DFT results

Task: estimate the PBEsol result for Si: the Si(001) surface with 2 Cl and 1 Si added, structure 423d3a.
Answer: E_rel (start = 0) 0.17 eV